Simulation summary

Formula	Symmetry	Functional	Result
hexagonal SrCa2Al6	P6/mmm, hexagonal	r²SCAN	imaginary part of the interband dielectric function at 0.5 eV 21; imaginary part of the interband dielectric function at 0.75 eV 5.8; imaginary part of the interband dielectric function at 1 eV 3.7; imaginary part of the interband dielectric function at 1.25 eV 5.8; imaginary part of the interband dielectric function at 1.5 eV 20; imaginary part of the interband dielectric function at 2 eV 19
orthorhombic CaAg2Zn10	Fmmm, orthorhombic	r²SCAN	imaginary part of the interband dielectric function at 0.5 eV 151; imaginary part of the interband dielectric function at 0.75 eV 81; imaginary part of the interband dielectric function at 1 eV 49; imaginary part of the interband dielectric function at 1.25 eV 32; imaginary part of the interband dielectric function at 1.5 eV 24; imaginary part of the interband dielectric function at 2 eV 16
orthorhombic SrAl2Ge2	Pnma, orthorhombic	r²SCAN	imaginary part of the interband dielectric function at 3 eV 29; imaginary part of the interband dielectric function at 5 eV 7.9
HfNiIrSn	F-43m	r²SCAN	imaginary part of the interband dielectric function at 0.5 eV 39; imaginary part of the interband dielectric function at 0.75 eV 12; imaginary part of the interband dielectric function at 1 eV 8.7; imaginary part of the interband dielectric function at 1.25 eV 27; imaginary part of the interband dielectric function at 1.5 eV 13; imaginary part of the interband dielectric function at 2 eV 16
TiFe2Pt	P4/mmm	r²SCAN	imaginary part of the interband dielectric function at 3 eV 20; imaginary part of the interband dielectric function at 5 eV 6.8
orthorhombic BaCu2P4	Fddd, orthorhombic	r²SCAN	imaginary part of the interband dielectric function at 0.5 eV 5.9; imaginary part of the interband dielectric function at 0.75 eV 7.7; imaginary part of the interband dielectric function at 1 eV 7.1; imaginary part of the interband dielectric function at 1.25 eV 6.9; imaginary part of the interband dielectric function at 1.5 eV 6.8; imaginary part of the interband dielectric function at 2 eV 10
tetragonal ScTi2Rh3	P4/mmm, tetragonal	r²SCAN	imaginary part of the interband dielectric function at 3 eV 18; imaginary part of the interband dielectric function at 5 eV 13
orthorhombic NaPdHg	Imma, orthorhombic	r²SCAN	imaginary part of the interband dielectric function at 3 eV 6.9; imaginary part of the interband dielectric function at 5 eV 2.9
Nb4SnC2Sb	P-6m2	r²SCAN	imaginary part of the interband dielectric function at 3 eV 14; imaginary part of the interband dielectric function at 5 eV 13
ZrTiSbP	P-6m2	r²SCAN	imaginary part of the interband dielectric function at 0.5 eV 57; imaginary part of the interband dielectric function at 0.75 eV 42; imaginary part of the interband dielectric function at 1 eV 34; imaginary part of the interband dielectric function at 1.25 eV 26; imaginary part of the interband dielectric function at 1.5 eV 21; imaginary part of the interband dielectric function at 2 eV 17
monoclinic Mg2CuGe2	C2/m, monoclinic	r²SCAN	imaginary part of the interband dielectric function at 0.5 eV 18; imaginary part of the interband dielectric function at 0.75 eV 14; imaginary part of the interband dielectric function at 1 eV 12; imaginary part of the interband dielectric function at 1.25 eV 15; imaginary part of the interband dielectric function at 1.5 eV 18; imaginary part of the interband dielectric function at 2 eV 24
YIr2Si4	Pnma	r²SCAN	imaginary part of the interband dielectric function at 3 eV 15; imaginary part of the interband dielectric function at 5 eV 11